Calculated properties

Compound	Symmetry	Method	Remark	Net moment [μB per atom]
cubic Li3Bi	Fm-3m	DFT-HSE06	-	0.0
KTlTe2	I4/mcm	r2SCAN+rVV10	-	0.0
K3Li3Be5F16	P-1	r2SCAN+rVV10	-	0.0
Sc2Rh4IrP2	P4/mmm	DFT-PBEsol	-	0.0
Na3Pt2H9	P-3m1	DFT-r2SCAN	-	0.0
Cs2NiO2	I4/mmm	r2SCAN+rVV10	-	0.0
Al(SCN)S	C2/m	r2SCAN+rVV10	-	0.0
Li3Sb(BO3)2	P21/c	DFT-r2SCAN	-	0.0
BiSI	Pmmn	DFT-r2SCAN	-	0.0
Rb3Ag3Sn14Sb6	Pm-3	r2SCAN+rVV10	-	0.0
RbMo2SbO8	P2/c	DFT-r2SCAN	-	0.0
La2Si2O7 (lanthanum pyrosilicate)	C2/m	DFT-r2SCAN	-	0.0
TiNbRu2	Fm-3m	DFT-PBEsol	-	0.0
SrPtAl	Pnma	DFT-r2SCAN	-	0.0
Cs3YSb2O6	P-3m1	r2SCAN+rVV10	-	0.0
K4WGeP4	I222	r2SCAN+rVV10	-	0.0
Zr4RuCu	I422	DFT-PBEsol	-	0.0
BaPtGe3	I4mm	DFT-r2SCAN	-	0.0
CaTh2CN2	P-3m1	DFT-r2SCAN	-	0.0
CoTi2S4	Fd-3m	DFT-PBEsol	the magnetic order is undecided	0.2
BSeBr	Cc	r2SCAN+D4	-	0.0
YSeF	P4/nmm	DFT-r2SCAN	-	0.0
BaCu2P4	Fddd	DFT-r2SCAN	-	0.0
TlAgCdSe2	I-4m2	r2SCAN+rVV10	-	0.0